DFT results

| Compound | Space group | System | Theory | Remark | Result |
|---|---|---|---|---|---|
| W replacing Hf near the interface of amorphous HfO₂ on a single WS₂ layer | - | at a depth of 2.3 Å in amorphous HfO₂ from interface 1, 6-fold coordinated by O | HSE06+D3(BJ) | one site in one model | net spin moment (charge state +1) 1 μB; length of the W atom's shortest bond, to O (charge state +1) 1.789 Å; intrinsic atomic orbital (IAO) charge of the W atom (charge state +1) 1.82 e; largest Hirshfeld spin of one atom, on W (charge state +1) 0.78 μB |
| clean Si(001)-(2×1) surface | - | band of the Si-B stretch of BH2 bonded to Si (one mode per cell) at the reacting site after the step BH3(g) → BH2* + H* (at the two atoms of one dimer (bare Si and bare Si)), supercell cross-section 2.4 nm² | rev-vdW-DF2 | the product may have lower forms | harmonic wavenumber 680 cm-1 |
| gas-phase ion-pair formation e⁻ + Co(CO)(NO)(NMe3) → Co(CO)(NMe3)⁺ + NO⁻ + e⁻ | - | - | PBE0-D3(BJ)//ωB97X-D3(BJ) | not checked against measurements | thermochemical threshold energy at 0 K 7.22 eV |
| CH3CH2O adsorbed on Ru(0001) precovered with 2.9 tmm per nm² | - | 1.02 nm² cell, tmm: trimethylenemethane | RPBE//rev-vdW-DF2 | the same calculation in rev-vdW-DF2 missed its lab check on clean surfaces | formation energy (against CH4(g), H2O(g) and H2(g)) 2.91 eV; change in adsorption energy from the clean surface (positive if weaker) 1.08 eV |
| amorphous Ga-Zn oxide (Ga:Zn = 2:1) | - | O atom (bonded to 3 Ga; 3.40 Å from the defect) at interstitial H (charge -1; as H on metal; nearest metals Ga at 1.5 Å, Zn at 2.2 Å, Ga at 2.7 Å, Ga at 3.2 Å and Zn at 3.7 Å) | HSE06 on r²SCAN geometries | such values missed their lab check; a learned potential made the glass; usually not the lowest form at this charge | quadrupole coupling C_Q of ¹⁷O 4.24 MHz |
| adsorbate-free Re(0001) surface | - | ordered monolayer of the thiol C8H18S (R-SH → RS* + ½ H2, R = octyl) | r²SCAN+rVV10 on rev-vdW-DF2 geometries | this kind of calculation missed its lab check | packing density with the lowest energy per molecule (out of 3.81, 4.36 and 5.08) 3.81 molecules/nm² |
| β-silicon nitride | - | Ir interstitial (Irᵢ), q = -3 | r²SCAN | - | Bader charge of N (one atom 5.1 Å from the defect's centre) -2.31 e |
| α-alumina | - | Cl–Ge complex (ClO–GeAl), q = -2 | r²SCAN | - | Bader charge of O (mean over 2 atoms 5.6 Å from the defect's centre) -1.67 e |
| IGZO (InGaZnO₄) | P2/m | W substitutional on Ga (WGa), Ga and Zn ordered in rows, charge +1, spin 1, about Cs symmetry, nucleus: W with 5 O at 1.88 to 2.14 Å, part of the defect and with the most spin | DD-PBE0 on HSE06 geometries | - | net spin on the atom (in its Voronoi cell) 1.483 electrons |
| NiCp(NO) adsorbed on Ni/Si-terminated NiSi(111) precovered with 5.2 Cl per nm² | - | cell cross-section 1.16 nm^2 | r²SCAN+rVV10//rev-vdW-DF2 | the same calculation in rev-vdW-DF2 missed its lab check on clean surfaces; the layer rearranges into a higher form than its reference, and a lower one may exist; the search may have missed a lower arrangement of the layer | adsorption energy (negative if bound) -2.23 eV; change in adsorption energy from the clean surface (positive if weaker) 1.04 eV |
| In-Ga-O in the amorphous phase (In:Ga at. ratio 3:1) | - | O atom (neighbours Ga at 1.81 Å (which has 4 O), In at 2.19 Å (5 O), In at 2.37 Å (7 O); 2.48 Å from the defect) at an O vacancy holding two H (charge 0; as two H on metals; the missing O was bonded to 2 In and 2 Ga; nearest metals Ga at 1.8 Å, In at 2.3 Å, Ga at 2.5 Å, In at 2.6 Å and Ga at 3.5 Å) | r²SCAN | not checked against measurements; a learned potential made the glass; with the core hole its sign may differ | initial-state O 1s binding-energy shift (relative to its element's mean in the defect-free film) -0.49 eV; initial-state O 1s binding-energy shift (relative to the same atom without the defect) -0.64 eV |
| N2H4 adsorbed on Rh(211) precovered with 1.7 (Cp) per nm² | - | 1.78 nm² cell | rev-vdW-DF2 | this method missed its lab check on clean surfaces; the search may have missed a lower arrangement of the layer | adsorption energy (negative if bound) -1.46 eV |
| a Si dangling bond (backed by three O) with added H near the interface of SiO2 on Si(110) (model 2) | - | 3.5 Å into the amorphous SiO2 from interface 1 | HSE06 | one site in one model; a lower structure may be missing; this method missed its lab check | binding energy (positive if bound) relative to a free H atom (charge 0 before and after) 4.11 eV; binding energy (positive if bound) relative to a free H atom (Fermi level at the VBM of Si) 3.40 eV; binding energy (positive if bound) relative to a free H atom (Fermi level at mid-gap of Si) 3.97 eV; binding energy (positive if bound) relative to a free H atom (Fermi level at the CBM of Si) 4.11 eV |
| diamond-cubic germanium | Fd3̄m | As–N complex (AsGe–NGe), lowest-energy structure taken separately for each charge | r²SCAN | - | relaxation volume (charge 0) -18.4 Å³; slope of the formation energy with tensile biaxial strain in the (001) plane (charge 0) 107 meV/%; slope of the formation energy with tensile strain under uniaxial stress along [110] (charge 0, minimum over orientations) -17 meV/%; slope of the formation energy with tensile strain under uniaxial stress along [110] (charge 0, maximum over orientations) 123 meV/% |
| near-interface Ge dangling bond (three O neighbours) with an extra F, GeO₂ on Ge(001) | - | distance from interface 2 into the amorphous GeO₂: 3.6 Å | HSE06 | one site in one model; a nearby site is lower; a lower state of another sort isn't counted; the site was built around H, so may be tight; a lower structure may be missing; not checked against measurements | binding energy (positive if bound) relative to a free F atom (charge 0 before and after) 5.14 eV; binding energy (positive if bound) relative to a free F atom (Fermi level at mid-gap of Ge) 5.14 eV |
| Si₂₂C₂₂O₃₃H₆₆ supercell representing low-k OSG (SiCOH) with one terminal methyl per Si | - | reaction Si-O + CH3OH → Si-OCH3 + H-O of one molecule with one Si-O bond, at the TS for a typical Si–O bond with length 1.63 Å and Si–O–Si angle 148°, attacked Si having 3 O and 1 C neighbors, leaving O having 2 Si | r²SCAN+rVV10 | the glass is a bond-switching model | imaginary wavenumber with the rest of the glass held still 85 cm-1; distance from the attacked Si to the leaving O 1.93 Å; distance from the attacked Si to the molecule's O 1.84 Å; distance from the molecule's O to the transferred H 1.36 Å; distance from the leaving O to the transferred H 1.09 Å |
| reaction Hf(CH3)2Cp2* → Hf(CH3)Cp2* + CH3* on Si-terminated HfSi(210) (axes b < c < a) | - | - | harmonic transition-state theory on optB88-vdW//rev-vdW-DF2 | the same calculation in rev-vdW-DF2 missed its lab check on barriers; the barrier may be too low, as DFT didn't follow the whole path | log10 of the forward rate constant in s⁻¹ (200 °C) 3.7; log10 of the forward rate constant in s⁻¹ (300 °C) 5.1; log10 of the forward rate constant in s⁻¹ (400 °C) 6.1; log10 of the backward rate constant in s⁻¹ (300 °C, per site at unit coverages) 4.4; log10 of the reaction probability per collision from the gas (300 °C) -1.5 |
| amorphous Ta2O5 | - | reaction Ta-O + CH3OH → Ta-OCH3 + H-O of one molecule with one Ta-O bond, at one 1.97 Å bond picked for a low transition state and for a low product, with the attacked Ta bonded to 6 O, and the leaving O to 2 Ta at an angle of 171° to the bond | transition-state theory on r²SCAN+rVV10 | not checked against measurements; a learned potential made the glass; other bonds change too; may be several orders of magnitude too high; the search is unsure in glasses with a metal; the attacked bond doesn't fully break; no tunnelling or back reaction | log10 of the rate constant in s⁻¹ (once the molecule is beside the bond, 25 °C) 7.9; log10 of the rate per bond in s⁻¹ (in equilibrium with the gas at 1 bar, 25 °C) 1.9 |
| Cl transfer from adsorbed SiCl₂N(CH₃)₂ to the Mo/Si-terminated tetragonal MoSi₂(110) surface to give SiClN(CH₃)₂* and Cl* | - | - | RPBE//rev-vdW-DF2 | no saddle was found on the path | energy of the proposed path's top above the adsorbed reactant 0.04 eV |
| Au on Si's site near the interface of SiO2 on Si0.75Ge0.25(001) strained to Si | - | 3.6 Å deep in Si₀.₇₅Ge₀.₂₅, measured from interface 1 | HSE06 | one site in one model | transition level above valence band of Si0.75Ge0.25 (0/-1) 0.22 eV |
| nickel monoaluminide (NiAl) | Pm3̄m | K substitutional on Ni (KNi) | r²SCAN | - | Bader charge of K 0.36 e; magnetic moment of K 0 μB; relaxation volume 19.2 Å³; shortest K-Al distance 2.69 Å; shortest K-Ni distance 2.92 Å |
| TaCl₅* → TaCl₄* + Cl* on Al₃Ta(110), Al-terminated, 5.0 C₂H₅ nm⁻² precoverage | - | cell cross-section 1.4 nm^2 | rev-vdW-DF2 | this method missed its lab check on clean surfaces' barriers; the layer rearranges into a higher form than its reference, and a lower one may exist; no saddle was found on the path | energy of the proposed path's top above the adsorbed reactant 0.89 eV; energy of the proposed path's top relative to the gas-phase reactant 0.47 eV |
| amorphous HfSiO4 | - | reaction Si-O + NH3 → Si-NH2 + H-O of one molecule with one Si-O bond, mean over 3 typical bonds | r²SCAN on r²SCAN+rVV10 geometries | the same calculation in r2SCAN+rVV10 missed its lab check on reaction energies; a learned potential made the glass; the search is unsure in glasses with a metal; at some sites the attacked bond doesn't fully break; at some sites the search may have missed a lower form | reaction energy (from the free gas and the empty glass, negative if favourable) 0.46 eV |
| 4H-silicon carbide | - | Ti–O complex (Ti_{Si}–Oᵢ), 4H polytype, charge +1, spin 1/2, on the quasi-cubic site of Si, about Cs symmetry, nucleus: C with 4 Si at 1.88 to 1.89 Å, 2.9 Å from the atom with the most spin, mean of 2 alike | r²SCAN on HSE06 geometries | in a test radical the isotropic part was over 25% off the all-electron value | isotropic ¹³C hyperfine coupling a 17.6 MHz; axial ¹³C hyperfine coupling b (A∥ = a + 2b) 5.00 MHz |